## Na4Ti5O12 (C2/m), holes
HSE06 + SOC results
(PF/τ)_max (600 K): 20 ×10¹⁰ W/(m K² s)
(PF/τ)_max (900 K): 28 ×10¹⁰ W/(m K² s)

## LaPdAg2 (#63)
r²SCAN results
lowest-energy plasmon: 8.41 eV

## alpha-lanthanum metaborate, B_i
r2SCAN with HSE06 band edges results
remark: further charges may be stable
(+3/+1) charge transition level above the VBM: 3.20 eV
(+3/+1) charge transition level below the CBM: 4.19 eV

## MgCo3FeO8 (#12)
r2SCAN+U results
Vzz(Mg): -1.07 ×10²¹ V/m²
EFG asymmetry parameter η at the Mg site: 0.55
magnitude of CQ(Mg): 5.15 MHz
frequency of the uppermost Mg NQR line: 1.47 MHz
Vzz(Fe): 3.05 ×10²¹ V/m²
EFG asymmetry parameter η at the Fe site: 0.07

## SrCoIrO6 (#149), 193Ir Mössbauer spectroscopy
r²SCAN results
nuclear quadrupole splitting of Ir: 1.78 mm/s
Vzz(Ir): 11.2 ×10²¹ V/m²
EFG asymmetry parameter η at the Ir site: 0.38

## Sr6NiIn2 (#14)
r²SCAN results
Vzz(Ni): 2.38 ×10²¹ V/m²
EFG asymmetry parameter η at the Ni site: 0.73
magnitude of CQ(Ni): 9.33 MHz
frequency of the uppermost Ni NQR line: 5.06 MHz
Vzz(In): -8.10 ×10²¹ V/m²
EFG asymmetry parameter η at the In site: 0.95

## Ba5BiSbO2 (P4/mmm), holes
r2SCAN + SOC results
remark: The undoped crystal's own electrons and holes change the coefficient by 10 μV/K or more up to 10¹⁸ per cm³ at 600 K and up to 10¹⁹ at 900 K, and the second set's often at heavier doping and lower temperature too. Those values, of which some even have their sign reversed, hang on the gap, and on giving electrons and holes the same relaxation time. r2SCAN usually makes a gap too narrow. HSE06 gives these bands a gap of 0.52 eV
thermoelectric power at 900 K and a carrier density of 1e+18 cm⁻³: -1 μV K⁻¹

## NiN2Se2 (#12), valence-band holes
HSE06 + SOC results
thermoelectric power at 600 K and a carrier density of 1e+18 cm⁻³: -9 μV K⁻¹

## SrBi2O6 (#162), Sn_Bi, in equilibrium with the phases into which the crystal would decompose
r2SCAN with HSE06 band edges results
defect formation energy of the +2 charge state for EF at the valence band edge: 0.56 eV

## Ce2GdPt3Pb3 (#38), 155Gd Mössbauer spectroscopy
r²SCAN results
Gd isomer shift relative to the SmPd3 source: 0.42 mm/s
quadrupole coupling eQV_zz at the Gd site: 1.96 mm/s
Vzz(Gd): 4.45 ×10²¹ V/m²
EFG asymmetry parameter η at the Gd site: 0.51

## WFe2Pt3 (#123)
r2SCAN + SOC results
magnetic anisotropy constant K: -0.48 MJ/m³
anisotropy energy E_ani: -0.13 meV per magnetic atom

## LaPdPt (#74)
r²SCAN results
Vzz(Pt): -26.3 ×10²¹ V/m²
EFG asymmetry parameter η at the Pt site: 0.28